First-principles data

compound & space group & system & theory & V/N [Å^3/atom] \\
\hline
Al$_{2}$BP$_{3}$ & Imm2, No. 44 & +1.5% equibiaxial strain in (001) & SOGGA11 & 17 \\
MgZr2Rh & P4mm & at 3 GPa & optB88-vdW & 19 \\
ordered PbSnSeS$_{0.5}$Te$_{0.5}$ & Cm, No. 8 & +1% equibiaxial strain in (001) & DFT (r2SCAN) & 29 \\
BeZnTe$_{2}$ & R3m, No. 160 & +4.5% equibiaxial strain in (0001) & PET-OMAD-S (machine-learned potential) & 27 \\
Be$_{2}$Hg$_{2}$Zn$_{3}$Te$_{7}$ & R3m, No. 160 & - & r2SCAN+rVV10 & 28 \\
AuSiAs & R3m, No. 160 & +3% axial strain in the [11$\bar{2}$0] direction & r2SCAN+SOC & 23 \\
Sr$_{2}$NiCuP$_{2}$ & Amm2, No. 38 & - & DFT (r2SCAN) & 20 \\
ordered Cd$_{0.75}$Zn$_{0.25}$O & Pm, No. 6 & - & SOGGA11 & 16 \\
In2SeBr4 & I4/mmm & - & hybrid DFT (HSE06) & 36 \\
ordered BaTeSe$_{0.5}$S$_{0.5}$ & P1, No. 1 & +2.4% equibiaxial strain in (001) & hybrid DFT (HSE06) & 38 \\
NbCuZn & Cmcm, No. 63 & - & MACE-MPA-0 (machine-learned potential) & 15 \\
NiAs-type BaO & - & -2% equibiaxial strain in (11$\bar{2}$0) & DFT (r2SCAN) & 20 \\